DFT results

monoclinic As2Se3(010) on top of tetragonal BaTiO3(210) / r²SCAN+rVV10 with HSE06 band edges / valence band offset of the film with respect to the substrate: 2.02 eV / conduction band offset of the film with respect to the substrate: 0.705 eV
rhombohedral Bi2Te3(0001) on top of orthorhombic La3TaO7(110) / r²SCAN+rVV10 with HSE06 band edges / valence band offset of the film with respect to the substrate: 0.694 eV / conduction band offset of the film with respect to the substrate: -3.97 eV
tetragonal AlInP2(001) [zincblende (100)] on top of orthorhombic Bi2O2S(110) / r²SCAN+rVV10 with HSE06 band edges / valence band offset of the film with respect to the substrate: 0.477 eV / conduction band offset of the film with respect to the substrate: 1.33 eV
hexagonal SrAs(10-10) on top of cubic PbTe(111) / r²SCAN+rVV10 with HSE06 band edges / valence band offset of the film with respect to the substrate: 0.0573 eV / conduction band offset of the film with respect to the substrate: 0.243 eV
monoclinic AlGa3N4(010) [wurtzite (11-20)] on top of orthorhombic Gd3GaO6(110) / r²SCAN+rVV10 with HSE06 band edges (remark: 4f levels left out) / valence band offset of the film with respect to the substrate: 1.03 eV / conduction band offset of the film with respect to the substrate: -0.561 eV
tetragonal CaHCl(001) on top of kesterite Cu2ZnSnS4(001), lattice match 2 / r²SCAN+rVV10 with HSE06 band edges / valence band offset of the film with respect to the substrate: -2.09 eV / conduction band offset of the film with respect to the substrate: 1.50 eV
cubic ZrOS(100) on top of rock-salt MgO(100) / r²SCAN+rVV10 with HSE06 band edges / valence band offset of the film with respect to the substrate: 1.12 eV / conduction band offset of the film with respect to the substrate: -2.09 eV
tetragonal FeF2(001) on top of cubic Si(111) / r²SCAN+rVV10 with HSE06 band edges / valence band offset of the film with respect to the substrate: -1.55 eV / conduction band offset of the film with respect to the substrate: 1.04 eV
orthorhombic BeSiN2(010) on top of trigonal GeO2(10-11) / r²SCAN+rVV10 with HSE06 band edges / valence band offset of the film with respect to the substrate: 0.891 eV / conduction band offset of the film with respect to the substrate: 1.96 eV
rhombohedral KYS2(0001) on top of β-BaO2H2(001) / r²SCAN+rVV10 with HSE06 band edges / valence band offset of the film with respect to the substrate: 1.74 eV / conduction band offset of the film with respect to the substrate: -1.48 eV
P63/mmc InGaO3(11-20) on Pnma CaZrO3(010) / r²SCAN+rVV10 with HSE06 band edges / valence band offset of the film with respect to the substrate: 0.523 eV / conduction band offset of the film with respect to the substrate: -1.81 eV
cubic CdTe(100) on top of tetragonal BaTiO3(100), lattice match 2 / r²SCAN+rVV10 with HSE06 band edges / valence band offset of the film with respect to the substrate: 1.29 eV / conduction band offset of the film with respect to the substrate: -0.698 eV
cubic CaS(100) on top of orthorhombic Ca2Si(001) / r²SCAN+rVV10 with HSE06 band edges / valence band offset of the film with respect to the substrate: -2.91 eV / conduction band offset of the film with respect to the substrate: -0.189 eV
trigonal Mg4Ta2O9(0001) on top of hexagonal MoSe2(0001) / r²SCAN+rVV10 with HSE06 band edges / valence band offset of the film with respect to the substrate: -0.744 eV / conduction band offset of the film with respect to the substrate: 3.74 eV
orthorhombic SiS2(100) on top of cubic InSb(111)A / r²SCAN+rVV10 with HSE06 band edges / valence band offset of the film with respect to the substrate: -2.78 eV / conduction band offset of the film with respect to the substrate: 1.01 eV
P-31m SrSb2O6(11-20) on I-42d CuGaS2(103) / r²SCAN+rVV10 with HSE06 band edges / valence band offset of the film with respect to the substrate: -3.56 eV / conduction band offset of the film with respect to the substrate: -0.893 eV
cubic Si(110) on top of fluorite CaF2(110), lattice match 2 / r²SCAN+rVV10 with HSE06 band edges / valence band offset of the film with respect to the substrate: 6.79 eV / conduction band offset of the film with respect to the substrate: -1.59 eV; vs expt.: the interface of CaF2 with Si: conduction band offset 2.8 eV (in size, (111) face, average value, photoemission)
cubic ZnS(100) on top of SiO2(100) (I-42d), lattice match 3 / r²SCAN+rVV10 with HSE06 band edges / valence band offset of the film with respect to the substrate: 2.42 eV / conduction band offset of the film with respect to the substrate: -2.00 eV; vs expt.: the interface of SiO2 with ZnS: valence band offset 2.8 eV (ZnS's edge is the higher, (111) face)
orthorhombic GeAsSe(001) on top of cubic Sc2O3(100) / r²SCAN+rVV10 with HSE06 band edges / valence band offset of the film with respect to the substrate: 0.977 eV / conduction band offset of the film with respect to the substrate: -2.43 eV
trigonal HfS2(0001) on top of hexagonal MoTe2(0001) / r²SCAN+rVV10 with HSE06 band edges / valence band offset of the film with respect to the substrate: -1.05 eV / conduction band offset of the film with respect to the substrate: -0.410 eV
tetragonal Ga2AsP(100) [zincblende (110)] on top of rhombohedral KYS2(10-14) / r²SCAN+rVV10 with HSE06 band edges / valence band offset of the film with respect to the substrate: 1.37 eV / conduction band offset of the film with respect to the substrate: -0.118 eV
α-BaCu2S2(100) on top of orthorhombic Bi2SiO5(110) / r²SCAN+rVV10 with HSE06 band edges / valence band offset of the film with respect to the substrate: 2.31 eV / conduction band offset of the film with respect to the substrate: 0.604 eV
cubic SrTiO3(100) on top of TiO2(112) (I41/amd) / r²SCAN+rVV10 with HSE06 band edges / valence band offset of the film with respect to the substrate: 2.08 eV / conduction band offset of the film with respect to the substrate: 1.83 eV; vs expt.: the interface of SrTiO3 with TiO2 (anatase): valence band offset 0.2 eV (TiO2's edge is the higher)
triclinic Ca2V2O7(001) on top of hexagonal MoSe2(0001) / r²SCAN+rVV10 with HSE06 band edges / valence band offset of the film with respect to the substrate: -2.29 eV / conduction band offset of the film with respect to the substrate: 0.815 eV
Fm-3m CdO(100) on P42/mnm TiO2(100), fit 2 / r²SCAN+rVV10 with HSE06 band edges / valence band offset of the film with respect to the substrate: 2.05 eV / conduction band offset of the film with respect to the substrate: -0.449 eV
F-43m BeS(110) on Aea2 Si2CN4(100) / r²SCAN+rVV10 with HSE06 band edges / valence band offset of the film with respect to the substrate: 0.449 eV / conduction band offset of the film with respect to the substrate: -1.24 eV
orthorhombic InVO4(010) on top of tetragonal CdSnP2(101) / r²SCAN+rVV10 with HSE06 band edges / valence band offset of the film with respect to the substrate: -2.82 eV / conduction band offset of the film with respect to the substrate: 0.631 eV
P4mm BaTiO3(100) on P42/mnm GeO2(100) / r²SCAN+rVV10 with HSE06 band edges / valence band offset of the film with respect to the substrate: 0.844 eV / conduction band offset of the film with respect to the substrate: 0.378 eV
cubic ZnS(111)A on top of α-SrUO4(01-12), lattice match 2 / r²SCAN+rVV10 with HSE06 band edges / valence band offset of the film with respect to the substrate: 1.92 eV / conduction band offset of the film with respect to the substrate: 1.97 eV
R-3m RbPrSe2(0001) on R-3 BiI3(0001) / r²SCAN+rVV10 with HSE06 band edges (remark: 4f levels left out) / valence band offset of the film with respect to the substrate: 2.67 eV / conduction band offset of the film with respect to the substrate: 3.18 eV
F-43m SiGe(110) on Cmcm Ca3VN3(001) / r²SCAN+rVV10 with HSE06 band edges / valence band offset of the film with respect to the substrate: 1.10 eV / conduction band offset of the film with respect to the substrate: 0.198 eV
P-3m1 SnSe2(0001) on Pmc21 AlInN2(110) [wurtzite (10-10)] / r²SCAN+rVV10 with HSE06 band edges / valence band offset of the film with respect to the substrate: 0.456 eV / conduction band offset of the film with respect to the substrate: -0.790 eV